Q: What does r²SCAN give for In substituting for Nb in β-Nb2C (space group P-31m) (1 in 18)?
A: The density of states within about 0.4 eV of the Fermi level is 0.449 states/eV per atom.

Q: What does rev-vdW-DF2 give for a neutral In vacancy (site 3 of 5) in Ba2AgIn7 (space group P-4m2) (30-atom cell)?
A: The density of states within about 0.4 eV of the Fermi level is 0.405 states/eV per atom.

Task: estimate the GGA-PBEsol result for barium substituting for lanthanum in hexagonal Ir3 La1 Pt2 (space group P6/mmm) (1/6 substitution).
Answer: density of states within about 0.4 eV of the Fermi level 0.863 states/eV per atom

Task: estimate the SOGGA result for orthorhombic As1 Ni1 Sb1 (space group Pmn2_1).
Answer: density of states within about 0.4 eV of the Fermi level 0.416 states/eV per atom

Q: What does HSE give for a neutral Ta vacancy (next to 4 Ru and 10 Ta) in Ta2Ru (space group Cmcm) (36-atom cell)?
A: The density of states within about 0.4 eV of the Fermi level is 0.475 states/eV per atom.

Q: What does GGA-PBEsol give for Pd substituting for Ni (site 1 of 4) in Ni9In2Sn (space group P4/mmm) (1 in 36) (remark: doubtful: two programs disagree under PBEsol)?
A: The density of states within about 0.4 eV of the Fermi level is 1.101 states/eV per atom, the net spin moment of the cell is 5.689 μB and the largest spin moment on one atom is 0.227 μB.

Task: estimate the OFR2 result for trigonal C6 Hf3 Nb1 Ta2 (space group P-3m1).
Answer: density of states within about 0.4 eV of the Fermi level 0.281 states/eV per atom

Task: estimate the HSE result for lanthanum substituting for yttrium in monoclinic C1 P1 Ru2 Y1 (space group C2/c) (1/6 substitution).
Answer: density of states within about 0.4 eV of the Fermi level 0.271 states/eV per atom

Q: What does r²SCAN-L give for Hf2Ta5C7 (space group R-3m)?
A: The density of states within about 0.4 eV of the Fermi level is 0.282 states/eV per atom.

Task: estimate the GGA-PBEsol result for a neutral vacant selenium site (3-fold site) in Chevrel-phase Mo6BiSe8 (periodic cell with 30 atoms).
Answer: density of states within about 0.4 eV of the Fermi level 0.458 states/eV per atom

Q: What does r²SCAN give for a neutral Pd vacancy (next to 10 Ni and 2 Pd) in Pd3Ni7 (space group C2/m) (30-atom cell)?
A: The density of states within about 0.4 eV of the Fermi level is 1.096 states/eV per atom, the spin polarisation near the Fermi level is -74.22 % and the largest spin moment on one atom is 0.875 μB.

Task: estimate the GGA-PBEsol result for Ba4Ni (space group Fdd2).
Answer: density of states within about 0.4 eV of the Fermi level 0.977 states/eV per atom